crystal, case, method, remark, "adsorption energy of the intact molecule, negative when bound [eV]"
amorphous SiO₂ film surface with an areal OH density of 4.1/nm², "tetraisopropoxohafnium adsorbed, in-plane cell area 1.45 nm²", rev-vdW-DF2//r2SCAN+rVV10, not checked against measurements; one patch of a glass that a learned potential made; the slab has a lower form, -1.48
bare W(110), "H2O adsorbed on a full inhibitor layer of bis(dimethylamino)dimethylsilane (bound by SiMe2(NMe2)2 → SiC4H12N* + C2H6N*; 1.3 per nm²), 1.48 nm² cell", r2SCAN+rVV10, this method missed its lab check on layers' densities and losses, -0.36
a-Si₃N₄ with 4.3 NH₂/nm² and 4.3 NH/nm², "tris(dimethylamino)silane adsorbed, in-plane cell area 1.16 nm²", optB88-vdW//r2SCAN+rVV10, not checked against measurements; one patch of a glass that a learned potential made; the reference surface relaxed to a lower form; the slab has a lower form, -1.00
bare Ru(0001) surface, "(cyclopentadienyl)tris(dimethylamido)hafnium adsorbed on a full inhibitor layer of butanethiol (bound by BuSH → C4H9S* + ½ H2; 5.7 per nm²), less one molecule per cell,, in-plane cell area 1.57 nm²", optB88-vdW//r2SCAN+rVV10, not checked against measurements, -0.93